Computed values

According to DFT-r2SCAN, an In atom (bonded to 6 O at 2.08 to 2.44 Å) in amorphous InGaZnO4 (defect-free, quenched sample 6) (remark: such values missed their lab check, which had only other elements; a learned potential made the glass) has a quadrupole coupling C_Q of ¹¹⁵In of 175 MHz and a field-gradient asymmetry η of 0.32.